When polar o-ZrO$_{2}$ co-doped on the cation sublattice with Sr (6.25%) and W (6.25%) (stress-free, one quasi-random Zr28Sr2W2O64 cell) is calculated with r²SCAN+rVV10, the mean Born effective charge of Sr is 2.64 e, the mean Born effective charge of Zr is 5.40 e, the mean Born effective charge of W is 6.73 e and the mean Born effective charge of O is -2.66 e.